Relaxed structures from a DFT study of a Si dangling bond (backed by two Si and one O) near the interface of SiO2 on Si(001) (model 3)

They can include metastable forms and reference structures, such as a clean host or a free molecule. Learned potentials proposed many of the starting structures, and made any amorphous part.

A reaction's end (H7O69Si133, charge -1), relaxed in r2SCAN:
209
Lattice="10.8886 0 0 0 10.8886 0 0.5359 0.1607 30.0152" pbc="T T T"
O 2.794 8.198 0.14
O 8.188 2.742 0.159
Si 1.286 1.192 0.646
Si 4.404 4.107 0.64
Si 1.651 7.103 0.615
Si 3.922 9.309 0.626
Si 7.2 1.564 0.773
Si 9.352 3.746 0.774
Si 7.458 7.392 0.785
Si 9.147 9.111 0.776
Si 2.846 5.438 1.808
Si 2.825 0.025 1.979
Si 10.769 2.416 2.015
Si 8.323 5.513 1.963
Si 0.097 8.21 1.991
Si 5.578 8.223 1.951
Si 5.656 2.772 2.083
Si 8.275 10.856 2.112
H 0.915 3.345 2.565
Si 4.215 1.375 3.339
Si 4.214 6.756 3.263
Si 6.99 4.165 3.409
Si 9.7 6.793 3.378
Si 1.458 9.57 3.369
Si 6.821 9.581 3.418
Si 9.592 1.233 3.565
Si 2.149 4.748 3.938
Si 2.844 8.143 4.645
Si 2.901 2.713 4.748
Si 5.553 5.461 4.72
Si 8.27 8.176 4.684
Si 5.521 0.049 4.778
Si 8.29 2.746 4.774
Si 0.13 5.494 4.789
Si 0.147 10.842 4.833
Si 1.5 1.377 6.108
Si 6.911 1.403 6.13
Si 4.234 4.087 6.098
Si 9.677 4.084 6.115
Si 1.501 6.848 6.096
Si 6.929 6.82 6.078
Si 4.16 9.523 6.071
Si 9.626 9.495 6.127
Si 2.861 5.461 7.421
Si 8.302 5.455 7.441
Si 5.554 8.185 7.435
Si 0.143 2.728 7.477
Si 5.603 2.766 7.496
Si 11.021 8.194 7.479
Si 2.84 10.897 7.459
Si 8.284 10.905 7.45
Si 4.211 1.386 8.792
Si 9.651 1.367 8.834
Si 1.518 4.098 8.809
Si 6.97 4.109 8.845
Si 4.209 6.815 8.82
Si 9.67 6.802 8.805
Si 1.474 9.558 8.836
Si 6.908 9.553 8.806
Si 8.284 8.159 10.124
Si 2.874 2.736 10.171
Si 8.304 2.741 10.211
Si 11.027 5.431 10.158
Si 5.593 5.465 10.181
Si 2.842 8.19 10.177
Si 5.545 10.935 10.158
Si 11.017 10.9 10.2
Si 1.518 1.374 11.531
Si 6.877 1.403 11.549
Si 4.244 4.096 11.542
Si 1.501 6.777 11.518
Si 6.958 6.823 11.538
Si 9.62 9.503 11.497
Si 4.19 9.591 11.527
Si 9.689 4.096 11.559
Si 10.957 8.091 12.83
Si 5.575 8.226 12.823
Si 8.211 10.848 12.815
Si 11.066 2.722 12.882
Si 2.905 5.455 12.896
Si 8.321 5.459 12.923
Si 5.562 2.777 12.99
Si 2.849 10.931 12.951
Si 9.597 1.318 14.074
Si 1.428 9.438 14.128
Si 1.567 4.065 14.247
Si 4.276 6.895 14.212
Si 6.969 4.161 14.346
Si 9.662 6.797 14.333
Si 6.883 9.529 14.26
Si 4.2 1.415 14.388
Si 10.882 10.752 15.385
Si 8.375 2.679 15.54
Si 2.811 8.18 15.527
Si 11.099 5.398 15.602
Si 8.261 8.198 15.644
Si 5.759 5.756 15.655
Si 5.578 10.905 15.684
Si 3.047 2.975 15.773
O 1.07 0.882 16.094
Si 10.11 3.649 16.789
Si 7.263 1.15 16.929
Si 4.215 4.632 16.878
Si 1.79 6.566 16.895
Si 3.999 9.633 16.9
Si 9.401 9.761 16.908
Si 0.818 2.006 17.233
O 2.335 2.6 17.267
Si 6.91 7.129 17.252
O 3.012 5.614 17.441
O 8.346 10.91 17.449
H 3.096 10.56 17.64
O 6.739 1.988 18.233
O 5.004 4.011 18.165
H 9.72 4.01 18.165
O 1.074 7.212 18.211
O 9.983 8.994 18.244
Si 5.379 8.527 18.383
O 11.172 1.198 18.535
Si 6.303 3.399 18.89
O 7.551 4.445 18.909
O 9.552 6.425 18.94
Si 10.606 7.667 18.946
Si 7.974 6.014 19.12
O 6.003 9.798 19.249
O 4.775 7.503 19.532
Si 10.904 1.211 20.121
O 5.846 3.11 20.399
O 9.319 1.16 20.505
O 11.02 8.094 20.452
O 0.667 2.569 20.669
O 7.711 6.309 20.715
Si 5.658 10.378 20.726
O 0.686 10.744 20.724
O 4.669 0.764 20.758
O 3.258 2.913 21.026
Si 4.566 7.647 21.137
Si 4.727 2.311 21.238
O 1.617 4.933 21.337
Si 10.921 9.412 21.38
O 7.033 10.88 21.386
O 3.037 7.25 21.48
O 4.928 9.178 21.548
Si 8.592 0.236 21.635
Si 1.782 3.318 21.553
O 9.344 9.692 21.647
O 5.513 6.654 21.985
Si 7.015 6.091 22.168
Si 2.316 6.043 22.281
O 6.99 4.533 22.637
O 5.223 2.487 22.773
O 0.785 9.147 22.773
O 8.751 0.949 23.068
O 1.495 2.841 23.066
O 3.446 5.235 23.113
O 1.257 6.632 23.339
O 7.732 6.949 23.342
Si 6.207 3.479 23.602
H 1.947 3.251 23.812
Si 0.662 8.016 23.916
O 10.019 7.761 24.286
Si 8.092 1.189 24.518
O 7.212 2.548 24.458
O 5.326 4.345 24.648
Si 3.908 5.107 24.649
Si 8.581 7.202 24.699
O 7.183 10.782 24.924
O 1.468 8.502 25.203
O 2.736 4.199 25.315
O 4.043 6.56 25.325
O 9.323 1.412 25.54
O 8.726 5.789 25.492
O 7.929 8.335 25.664
O 5.418 8.817 25.726
Si 6.868 9.535 25.928
H 2.798 10.558 25.863
O 0.761 2.682 26.166
Si 4.533 7.641 26.433
Si 2.124 9.369 26.396
Si 2.038 3.559 26.629
Si 10.162 2.219 26.657
O 9.354 3.595 26.977
Si 8.976 5.177 26.977
O 3.233 8.371 27.072
O 3.129 2.607 27.337
O 5.303 4.136 27.409
O 0.94 9.837 27.393
O 6.92 10.157 27.426
O 5.397 6.813 27.532
O 1.638 4.775 27.605
O 5.384 1.429 27.718
O 10.198 6.025 27.651
O 7.611 5.364 27.809
O 10.371 1.173 27.883
Si 4.584 2.803 28.014
Si 6.03 5.427 28.102
Si 6.126 0.201 28.493
Si 11.04 10.707 28.509
Si 0.566 5.523 28.559
O 9.925 9.771 29.217
O 1.345 6.724 29.304
O 5.045 10.17 29.268
H 7.712 7.325 29.362
O 7.17 0.873 29.511
O 4.445 3.09 29.599
O 10.853 4.434 29.578
O 1.204 0.208 29.659
O 5.787 5.33 29.702
H 2.353 2.417 29.8

A reaction's end (H7O69Si133, charge -1), relaxed in r2SCAN:
209
Lattice="10.8886 0 0 0 10.8886 0 0.5359 0.1607 30.0152" pbc="T T T"
O 2.812 8.187 0.151
O 8.316 2.692 0.265
Si 1.457 1.353 0.437
Si 1.659 7.096 0.609
Si 4.449 4.108 0.673
Si 9.148 9.093 0.75
Si 3.915 9.325 0.652
Si 7.243 1.554 0.785
Si 9.46 3.75 0.825
Si 7.468 7.36 0.791
Si 2.78 0.057 1.947
Si 2.849 5.419 1.863
Si 5.584 8.209 1.946
Si 8.346 5.493 1.987
Si 0.102 8.21 1.978
Si 0.16 2.558 2.054
Si 5.698 2.76 2.098
Si 8.316 10.842 2.097
Si 4.215 1.358 3.317
Si 1.486 4.069 3.29
Si 4.232 6.771 3.281
Si 1.483 9.567 3.348
Si 7.002 4.16 3.427
Si 9.727 6.787 3.382
Si 6.853 9.565 3.409
Si 9.682 1.308 3.455
Si 2.853 8.148 4.648
Si 2.861 2.737 4.674
Si 8.324 2.723 4.749
Si 0.184 5.422 4.725
Si 5.566 5.469 4.734
Si 8.288 8.166 4.691
Si 5.538 0.042 4.761
Si 0.149 10.858 4.786
Si 1.51 1.374 6.077
Si 6.931 1.389 6.104
Si 4.211 4.087 6.072
Si 9.697 4.071 6.092
Si 1.532 6.801 6.072
Si 6.94 6.823 6.088
Si 4.182 9.517 6.062
Si 9.644 9.505 6.096
Si 5.57 2.743 7.448
Si 8.311 5.436 7.425
Si 0.139 8.146 7.426
Si 5.565 8.185 7.438
Si 2.845 10.887 7.434
Si 8.294 10.894 7.449
Si 0.151 2.711 7.461
Si 2.869 5.445 7.454
Si 4.204 1.374 8.781
Si 9.659 1.358 8.826
Si 1.514 4.072 8.811
Si 6.949 4.092 8.806
Si 4.225 6.816 8.821
Si 9.675 6.786 8.788
Si 1.477 9.524 8.794
Si 6.917 9.548 8.808
Si 8.291 8.149 10.117
Si 2.876 2.72 10.175
Si 8.293 2.729 10.188
Si 11.03 5.422 10.153
Si 5.601 5.452 10.173
Si 2.843 8.183 10.17
Si 5.548 10.93 10.153
Si 11.021 10.873 10.177
Si 1.518 1.35 11.523
Si 6.879 1.396 11.544
Si 4.248 4.086 11.538
Si 9.678 4.087 11.544
Si 1.502 6.77 11.515
Si 6.965 6.811 11.533
Si 9.625 9.492 11.491
Si 4.191 9.585 11.521
Si 10.959 8.084 12.83
Si 5.58 8.219 12.815
Si 8.216 10.841 12.808
Si 11.059 2.707 12.863
Si 2.908 5.449 12.891
Si 8.323 5.45 12.922
Si 5.565 2.772 12.987
Si 2.851 10.92 12.951
Si 9.597 1.311 14.071
Si 1.428 9.432 14.129
Si 1.563 4.054 14.231
Si 4.279 6.89 14.206
Si 6.969 4.158 14.347
Si 9.663 6.79 14.333
Si 6.886 9.524 14.255
Si 4.202 1.41 14.383
Si 10.882 10.748 15.387
Si 8.377 2.674 15.537
Si 2.812 8.173 15.524
Si 11.102 5.39 15.596
Si 8.26 8.193 15.645
Si 5.761 5.757 15.655
Si 5.582 10.903 15.678
Si 3.045 2.972 15.763
O 1.065 0.876 16.106
Si 10.11 3.644 16.788
Si 7.265 1.149 16.93
Si 4.215 4.628 16.872
Si 1.79 6.561 16.896
Si 3.999 9.634 16.889
Si 9.401 9.756 16.908
Si 0.82 2.004 17.243
O 2.336 2.601 17.258
Si 6.904 7.135 17.258
O 3.012 5.607 17.437
O 8.346 10.906 17.446
H 3.092 10.566 17.617
O 6.747 1.992 18.233
O 5.008 4.005 18.153
H 9.713 4.018 18.159
O 1.072 7.207 18.21
O 9.99 8.995 18.242
Si 5.369 8.54 18.386
O 11.187 1.21 18.556
Si 6.307 3.403 18.889
O 7.551 4.454 18.906
O 9.552 6.434 18.947
Si 10.611 7.672 18.956
Si 7.974 6.023 19.126
O 5.983 9.817 19.247
O 4.749 7.52 19.527
Si 10.911 1.221 20.144
O 5.848 3.121 20.397
O 9.322 1.163 20.514
O 11.031 8.107 20.456
O 0.666 2.584 20.693
O 7.705 6.323 20.715
Si 5.647 10.395 20.73
O 0.692 10.754 20.746
O 4.666 0.788 20.768
O 3.257 2.953 21.011
Si 4.545 7.662 21.135
Si 4.72 2.338 21.242
O 1.588 4.948 21.41
Si 10.927 9.418 21.4
O 7.033 10.877 21.381
O 3.021 7.255 21.487
O 4.906 9.195 21.541
Si 8.591 0.238 21.641
Si 1.785 3.33 21.579
O 9.347 9.695 21.651
O 5.502 6.671 21.969
Si 7.002 6.112 22.168
Si 2.321 6.061 22.329
O 6.982 4.554 22.634
O 5.207 2.523 22.776
O 0.785 9.152 22.795
O 8.745 0.949 23.073
O 1.539 2.805 23.082
O 3.469 5.247 23.126
O 7.703 6.98 23.341
O 1.319 6.676 23.428
Si 6.204 3.503 23.607
H 1.987 3.212 23.833
Si 0.654 8.047 23.967
O 10.005 7.742 24.26
O 7.21 2.564 24.446
Si 8.083 1.202 24.522
O 5.342 4.37 24.667
Si 3.911 5.11 24.669
Si 8.56 7.22 24.698
O 7.162 10.802 24.924
O 2.751 4.169 25.306
O 4.022 6.564 25.349
O 1.363 8.588 25.29
O 9.304 1.432 25.547
O 8.679 5.806 25.489
O 7.933 8.369 25.66
O 5.417 8.819 25.733
Si 6.859 9.557 25.935
H 2.812 10.582 25.855
O 0.756 2.663 26.164
Si 4.522 7.654 26.446
Si 2.123 9.43 26.447
Si 2.006 3.583 26.625
Si 10.15 2.236 26.666
O 9.366 3.632 26.967
Si 8.951 5.206 26.977
O 3.228 8.397 27.076
O 3.083 2.68 27.409
O 5.264 4.149 27.439
O 6.909 10.187 27.428
O 1.528 4.854 27.481
O 5.382 6.827 27.549
O 1.048 9.958 27.527
O 10.139 6.108 27.644
O 5.327 1.425 27.721
O 7.582 5.356 27.811
O 10.328 1.191 27.895
Si 4.555 2.81 28.058
Si 6.006 5.436 28.116
Si 6.12 0.232 28.503
Si 0.518 5.572 28.524
Si 11.008 10.762 28.592
O 9.893 9.727 29.179
O 1.349 6.728 29.295
O 5.09 10.172 29.311
H 7.72 7.28 29.372
O 7.177 0.95 29.483
O 10.76 4.494 29.522
O 4.543 3.064 29.652
O 5.778 5.361 29.723
H 2.264 3.771 29.806
H 2.443 4.512 29.827
O 0.95 0.299 29.892

A reaction's end (H7O69Si133, charge -1), relaxed in HSE06:
209
Lattice="10.8886 0 0 0 10.8886 0 0.5359 0.1607 30.0152" pbc="T T T"
O 2.799 8.207 0.197
O 8.285 2.716 0.284
Si 4.136 4.127 0.349
Si 3.926 9.327 0.646
Si 1.667 7.09 0.67
Si 1.344 1.355 0.762
Si 7.161 1.607 0.79
Si 7.454 7.405 0.802
Si 9.148 9.142 0.795
Si 9.402 3.781 0.853
Si 2.857 5.444 1.928
Si 2.835 0.048 2.009
Si 5.529 2.864 1.954
Si 8.297 5.531 1.994
Si 0.082 8.22 2
Si 5.568 8.225 1.973
Si 8.256 10.89 2.105
Si 10.918 2.643 2.2
Si 4.24 1.427 3.328
Si 1.477 4.125 3.345
Si 4.211 6.802 3.321
Si 6.903 4.156 3.358
Si 9.695 6.801 3.395
Si 1.446 9.586 3.369
Si 6.829 9.589 3.427
Si 9.603 1.292 3.529
Si 2.841 2.753 4.694
Si 8.248 2.771 4.74
Si 5.552 5.485 4.736
Si 2.844 8.19 4.671
Si 8.262 8.183 4.7
Si 5.513 0.068 4.774
Si 0.14 5.448 4.759
Si 0.123 10.871 4.821
Si 1.486 1.399 6.094
Si 6.901 1.415 6.109
Si 4.191 4.113 6.077
Si 9.644 4.093 6.098
Si 1.504 6.835 6.075
Si 6.916 6.838 6.094
Si 9.614 9.513 6.113
Si 4.161 9.553 6.084
Si 2.845 5.473 7.449
Si 8.279 5.459 7.437
Si 5.541 8.203 7.44
Si 11.002 8.163 7.438
Si 8.268 10.918 7.448
Si 11 2.735 7.459
Si 5.544 2.766 7.453
Si 2.818 10.912 7.45
Si 4.183 1.395 8.785
Si 9.634 1.375 8.825
Si 1.483 4.097 8.799
Si 6.923 4.109 8.81
Si 4.202 6.835 8.821
Si 9.652 6.801 8.793
Si 1.454 9.541 8.799
Si 6.894 9.567 8.804
Si 5.527 0.058 10.149
Si 8.269 8.168 10.11
Si 2.849 2.745 10.161
Si 8.268 2.744 10.184
Si 11.008 5.439 10.151
Si 5.575 5.468 10.169
Si 2.819 8.198 10.168
Si 10.996 10.89 10.171
Si 1.498 1.365 11.504
Si 6.858 1.409 11.539
Si 4.224 4.1 11.527
Si 9.656 4.1 11.532
Si 1.482 6.785 11.51
Si 6.944 6.827 11.519
Si 9.604 9.507 11.482
Si 4.17 9.6 11.51
Si 11.038 2.718 12.841
Si 10.94 8.101 12.819
Si 5.559 8.232 12.797
Si 8.196 10.85 12.798
Si 2.89 5.462 12.878
Si 8.301 5.463 12.902
Si 2.83 10.935 12.933
Si 5.54 2.783 12.973
Si 9.585 1.321 14.05
Si 1.414 9.448 14.115
Si 1.543 4.061 14.204
Si 4.265 6.901 14.187
Si 6.864 9.529 14.238
Si 6.948 4.168 14.323
Si 9.64 6.8 14.31
Si 4.181 1.415 14.368
Si 10.86 10.756 15.372
Si 8.358 2.682 15.502
Si 2.801 8.183 15.501
Si 11.083 5.397 15.557
Si 5.745 5.764 15.633
Si 8.229 8.19 15.624
Si 3.018 2.979 15.736
Si 5.56 10.904 15.659
O 1.03 0.868 16.122
Si 10.089 3.656 16.746
Si 4.195 4.632 16.84
Si 7.248 1.156 16.895
Si 1.773 6.564 16.855
Si 3.993 9.625 16.881
Si 9.372 9.754 16.876
Si 0.795 2.021 17.231
O 2.309 2.615 17.225
Si 6.892 7.125 17.244
O 2.992 5.613 17.395
O 8.326 10.912 17.405
H 3.085 10.554 17.608
O 4.994 4.011 18.115
H 9.682 4.046 18.107
O 6.728 2.003 18.19
O 1.046 7.21 18.159
O 9.967 8.99 18.2
Si 5.362 8.524 18.379
O 11.168 1.273 18.567
Si 6.283 3.404 18.86
O 7.529 4.45 18.888
O 9.541 6.438 18.924
Si 10.598 7.676 18.918
Si 7.97 6.011 19.114
O 5.973 9.801 19.235
O 4.77 7.5 19.527
Si 10.907 1.233 20.153
O 5.81 3.11 20.358
O 11.043 8.117 20.406
O 9.323 1.157 20.53
O 0.656 2.577 20.741
O 7.725 6.293 20.706
Si 5.654 10.37 20.723
O 0.698 10.755 20.711
O 4.678 0.762 20.764
O 3.246 2.91 21.046
Si 4.577 7.634 21.136
Si 4.72 2.312 21.234
O 1.596 4.928 21.446
Si 10.949 9.414 21.364
O 7.048 10.837 21.361
O 3.061 7.21 21.485
O 4.92 9.171 21.536
Si 8.6 0.206 21.639
Si 1.785 3.312 21.62
O 9.371 9.676 21.629
O 5.548 6.662 21.974
Si 7.039 6.079 22.166
Si 2.35 6.041 22.346
O 7.004 4.519 22.616
O 0.828 9.146 22.746
O 5.246 2.487 22.753
O 8.743 0.886 23.081
O 1.541 2.792 23.122
O 3.482 5.206 23.136
O 7.766 6.915 23.343
O 1.375 6.694 23.443
Si 6.233 3.465 23.591
H 1.976 3.207 23.872
Si 0.699 8.071 23.945
O 10.048 7.767 24.219
O 7.235 2.526 24.431
Si 8.117 1.174 24.535
O 5.368 4.328 24.645
Si 3.95 5.085 24.67
Si 8.634 7.194 24.685
O 7.223 10.782 25.002
O 4.085 6.554 25.302
O 1.385 8.648 25.265
O 2.797 4.177 25.357
O 9.372 1.446 25.506
O 8.828 5.801 25.492
O 7.983 8.325 25.645
O 5.474 8.789 25.766
H 2.892 10.573 25.888
Si 6.923 9.506 25.972
O 0.835 2.637 26.183
Si 4.568 7.608 26.437
Si 2.179 9.419 26.448
Si 10.214 2.225 26.64
Si 2.098 3.528 26.67
O 9.431 3.611 26.962
Si 9.035 5.187 26.982
O 3.258 8.344 27.044
O 3.191 2.587 27.383
O 5.401 4.04 27.392
O 5.403 6.738 27.516
O 6.996 10.062 27.493
O 5.445 1.297 27.563
O 1.617 4.738 27.604
O 1.123 9.945 27.554
O 10.229 6.028 27.706
O 7.649 5.367 27.768
O 10.365 1.167 27.857
Si 4.7 2.684 27.977
Si 6.068 5.362 28.09
Si 6.184 0.176 28.488
Si 0.601 5.503 28.596
Si 11.09 10.794 28.584
O 10.009 9.79 29.254
O 5.102 10.178 29.315
H 3.539 4.686 29.412
O 1.392 6.685 29.354
H 7.703 7.322 29.385
O 7.205 0.922 29.483
O 4.781 2.761 29.584
O 10.878 4.434 29.63
O 5.868 5.261 29.686
O 1.094 0.464 29.796
H 2.499 2.539 29.921

A reaction's end (H7O69Si133, charge -1), relaxed in HSE06:
209
Lattice="10.8886 0 0 0 10.8886 0 0.5359 0.1607 30.0152" pbc="T T T"
O 2.821 8.183 0.184
O 8.314 2.694 0.304
Si 1.466 1.351 0.423
Si 1.667 7.094 0.634
Si 4.455 4.117 0.681
Si 3.919 9.323 0.681
Si 7.246 1.552 0.81
Si 7.478 7.361 0.83
Si 9.158 9.097 0.773
Si 9.461 3.748 0.859
Si 2.86 5.422 1.885
Si 2.769 0.057 1.958
Si 8.349 5.491 2.019
Si 0.107 8.207 1.998
Si 5.589 8.21 1.972
Si 0.172 2.546 2.062
Si 5.691 2.758 2.108
Si 8.321 10.841 2.119
Si 4.21 1.355 3.327
Si 1.491 4.065 3.299
Si 4.238 6.773 3.302
Si 6.996 4.157 3.442
Si 9.732 6.787 3.401
Si 1.483 9.566 3.364
Si 6.857 9.566 3.426
Si 9.689 1.309 3.469
Si 2.862 2.735 4.684
Si 0.191 5.42 4.733
Si 5.568 5.468 4.748
Si 2.857 8.149 4.66
Si 8.291 8.166 4.702
Si 5.538 0.043 4.769
Si 8.325 2.723 4.756
Si 0.15 10.857 4.798
Si 1.511 1.375 6.084
Si 6.932 1.39 6.107
Si 4.211 4.086 6.079
Si 9.699 4.072 6.095
Si 1.534 6.801 6.077
Si 6.943 6.823 6.095
Si 4.185 9.518 6.068
Si 9.644 9.506 6.104
Si 5.573 2.744 7.448
Si 8.314 5.436 7.425
Si 0.14 8.145 7.426
Si 5.566 8.186 7.44
Si 2.846 10.887 7.436
Si 8.294 10.895 7.449
Si 0.15 2.712 7.462
Si 2.87 5.446 7.455
Si 4.206 1.374 8.777
Si 9.658 1.359 8.822
Si 1.512 4.075 8.808
Si 6.951 4.092 8.802
Si 4.225 6.817 8.819
Si 9.676 6.787 8.785
Si 1.477 9.524 8.79
Si 6.917 9.55 8.806
Si 11.03 5.425 10.146
Si 8.291 8.15 10.109
Si 5.549 10.931 10.146
Si 2.876 2.722 10.163
Si 8.291 2.729 10.181
Si 5.601 5.453 10.163
Si 2.841 8.184 10.164
Si 11.02 10.874 10.166
Si 1.518 1.35 11.506
Si 6.878 1.397 11.537
Si 4.248 4.087 11.523
Si 9.675 4.09 11.529
Si 1.501 6.773 11.508
Si 6.963 6.814 11.519
Si 9.625 9.494 11.478
Si 4.188 9.588 11.508
Si 11.057 2.709 12.838
Si 10.957 8.09 12.818
Si 5.575 8.22 12.795
Si 8.216 10.839 12.794
Si 2.91 5.45 12.874
Si 8.319 5.453 12.902
Si 2.849 10.922 12.934
Si 5.56 2.774 12.972
Si 9.6 1.315 14.046
Si 1.428 9.438 14.115
Si 1.559 4.054 14.203
Si 4.277 6.893 14.187
Si 6.88 9.522 14.234
Si 6.963 4.163 14.324
Si 9.654 6.793 14.311
Si 4.196 1.41 14.364
Si 10.873 10.75 15.368
Si 8.374 2.676 15.5
Si 2.813 8.175 15.504
Si 11.1 5.392 15.557
Si 5.756 5.76 15.635
Si 8.239 8.183 15.624
Si 3.031 2.971 15.737
Si 5.579 10.902 15.652
O 1.041 0.86 16.124
Si 10.102 3.653 16.744
Si 4.205 4.627 16.841
Si 7.262 1.154 16.895
Si 1.782 6.559 16.864
Si 4.004 9.631 16.869
Si 9.382 9.75 16.87
Si 0.804 2.015 17.23
O 2.32 2.606 17.226
Si 6.894 7.129 17.248
O 3.003 5.606 17.4
O 8.338 10.908 17.404
H 3.096 10.565 17.589
O 5.007 4.008 18.116
H 9.691 4.046 18.103
O 6.745 2.005 18.189
O 1.052 7.199 18.171
O 9.98 8.987 18.193
Si 5.364 8.54 18.377
O 11.17 1.27 18.565
Si 6.298 3.405 18.86
O 7.541 4.455 18.891
O 9.541 6.442 18.937
Si 10.602 7.677 18.922
Si 7.969 6.019 19.121
O 5.974 9.816 19.235
O 4.75 7.527 19.523
Si 10.902 1.248 20.151
O 5.827 3.115 20.36
O 11.033 8.132 20.41
O 9.317 1.185 20.529
O 0.657 2.598 20.723
O 7.709 6.304 20.711
Si 5.644 10.396 20.716
O 0.682 10.771 20.725
O 4.661 0.785 20.751
O 3.248 2.947 21.014
Si 4.554 7.668 21.131
Si 4.713 2.335 21.222
O 1.596 4.951 21.43
Si 10.92 9.431 21.365
O 7.03 10.88 21.36
O 3.037 7.25 21.484
O 4.905 9.202 21.532
Si 8.585 0.237 21.634
Si 1.787 3.335 21.598
O 9.341 9.698 21.612
O 5.524 6.695 21.966
Si 7.012 6.112 22.169
Si 2.329 6.072 22.337
O 6.963 4.559 22.638
O 5.215 2.515 22.748
O 0.769 9.16 22.762
O 8.734 0.912 23.08
O 1.553 2.81 23.099
O 3.471 5.264 23.142
O 7.732 6.965 23.34
O 1.325 6.703 23.421
Si 6.194 3.492 23.596
H 1.978 3.234 23.851
Si 0.658 8.074 23.951
O 10.016 7.763 24.27
O 7.207 2.554 24.423
Si 8.082 1.197 24.525
O 5.318 4.327 24.666
Si 3.91 5.105 24.68
Si 8.576 7.226 24.701
O 7.163 10.81 24.957
O 2.729 4.197 25.321
O 1.381 8.64 25.252
O 4.058 6.553 25.357
O 9.309 1.453 25.534
O 8.709 5.821 25.502
O 7.932 8.374 25.652
O 5.423 8.817 25.765
H 2.832 10.599 25.903
Si 6.863 9.557 25.955
O 0.763 2.665 26.187
Si 2.126 9.435 26.449
Si 4.527 7.645 26.461
Si 2.014 3.582 26.643
Si 10.152 2.235 26.668
O 9.371 3.633 26.972
Si 8.97 5.21 26.986
O 3.216 8.378 27.063
O 3.114 2.681 27.39
O 5.304 4.136 27.456
O 1.547 4.825 27.539
O 1.036 9.937 27.526
O 6.91 10.182 27.451
O 5.376 6.816 27.568
O 10.167 6.094 27.653
O 5.337 1.422 27.763
O 7.599 5.377 27.812
O 10.322 1.17 27.879
Si 4.569 2.813 28.072
Si 6.025 5.433 28.129
Si 6.13 0.225 28.533
Si 0.529 5.56 28.556
Si 11.006 10.751 28.591
O 9.899 9.723 29.202
O 1.358 6.716 29.327
O 5.106 10.167 29.346
H 7.735 7.272 29.412
O 7.188 0.941 29.511
O 10.744 4.507 29.557
O 4.517 3.094 29.658
O 5.802 5.355 29.734
O 0.954 0.302 29.879
H 2.249 3.794 29.883
H 2.401 4.536 29.952
